Simulation summary

[r2SCAN] TbPd2P2 (P4/nmm): density ρ = 8.48 g/cm³, energy above the lowest-energy combination of other phases = 87 meV per atom, electronic density of states at the Fermi level N(E_F) = 0.28 per eV per atom
[HSE06] CsGaOBr2 (Pbcm): calculated E_g = 4.73 eV
[LDA] In2Pb4Bi (No. 166): total magnetic moment per atom = 0.00 Bohr magnetons per atom
[r²SCAN+rVV10] GaS (C2/m): density ρ = 3.79 g/cm³, energy above the lowest-energy combination of other phases = 125 meV per atom, E_coh per atom = 3.70 eV/atom [experiment: GaS (P63/mmc): density = 3.86 g/cm³ (298 K)]
[r2SCAN] FeCr2Se4 (No. 12): maximum eigenvalue of the hole effective-mass tensor = 1.98 mₑ, vertical energy spacing from the valence band edge to the next band below = 0.32 eV, smallest vertical gap to the next band up among states near the conduction band edge = 0.00 eV, minimum splitting between the top two valence bands near the VBM = 0.03 eV
[r2SCAN] RuAs (No. 62): density ρ = 9.60 g/cm³, energy above the lowest-energy combination of other phases = 32 meV per atom, E_coh per atom = 4.89 eV/atom, electronic density of states at the Fermi level N(E_F) = 0.17 per eV per atom
[r²SCAN+rVV10] Y3IrI3 (No. 11): transport spin polarization (negative if minority spins dominate) = 0.0 %, rms Fermi velocity = 2.59 10⁵ m/s, smallest principal plasma frequency = 0.35 eV, ρ × λ = 61.1 10⁻¹⁶ Ω m², resistivity × electron MFP, best axis = 29.5 10⁻¹⁶ Ω m², product of bulk resistivity and mean free path along the least favourable axis = 626.5 10⁻¹⁶ Ω m²
[r2SCAN] NaRh2P2 (No. 38): flat-surface solar absorptance = 59 %, localized surface plasmon resonance quality factor −ε_1/ε_2 at 633 nm = 0.00, R at 633 nm = 32 %
[r2SCAN] Ba2Sr2Tl (No. 139): width of the spectral range with hyperbolic behavior = 0.00 eV, chroma C* = 8, lightness in CIE L*a*b* colour space = 79, a* = 5, b* color value (+ yellow, − blue) = 7, smallest principal plasma frequency ħω_p = 1.84 eV
[r²SCAN+D4] TeCl3F3 (R3): principal component of the electric field gradient at the chlorine nucleus = 33.28 10²¹ V/m², Cl quadrupolar asymmetry parameter η_Q = 0.02, ³⁵Cl NQR frequency = 32.88 MHz, ³⁵Cl NQCC = 65.75 MHz
[r2SCAN] RbNaCu2Br4 (I222): pressure coefficient of the mean refractive index = 74.06 10⁻³ per GPa, max. stress optical coefficient (SOC) = 43.2 per TPa, max. AOFM for longitudinal acoustic waves = 112.93 10⁻¹⁵ s³/kg, maximum n⁷p²/(ρv) for Brillouin scattering = 794.1 10⁻⁹ m² s/kg
[r2SCAN] Tl6TeO12 (No. 148): calculated smallest valence-to-conduction band separation at the same k-point = 0.07 eV